Simulation summary

| Formula | Space group | System | Functional | Remark | Result |
|---|---|---|---|---|---|
| CuAlTe2 | R-3m | - | SevenNet-l3i5 (machine-learned potential) | - | lowest q = 0 optical phonon frequency ν_opt (minus sign if imaginary) 41.77 1/cm |
| GaAl5N6 | Cm | neutral N vacancy (site 4 of 6), 24-atom cell, from the pure elements | revPBE+D3(BJ) | doubtful: it includes the strain energy of another functional's geometry | energy of formation 4.7 eV |
| MgMn4O6 | P-1 | Cr_Mn (site 1 of 2), site fraction 1/12 | PBEsol | - | total magnetization of the cell 3 μ_B; maximum atom-resolved spin moment 3.605 μ_B |
| H4MgZnO4 | C2/m | - | PBE+D4 | - | atomic volume 8 A^3/atom |